Computed values

| compound | symmetry | system | theory | lowest q = 0 optical phonon frequency ν_opt (minus sign if imaginary) [1/cm] |
|---|---|---|---|---|
| GeSSe | - | 2D form, both in-plane lattice constants changed by +1.5% | MACE-MPA-0 (machine-learned potential) | 119.3 |
| tetragonal Mo3Ag | P4/mmm, no. 123 | - | PBEsol | 146.2 |
| rock-salt SnSe | - | uniaxially strained by +1.5% along [001], zero transverse strain | LDA | 13.95 |
| delta′-Al3Li | Pm-3m, no. 221 | [001]–[110] shear strain: +4.5% | CHGNet 0.3.0 (machine-learned potential) | 129.1 |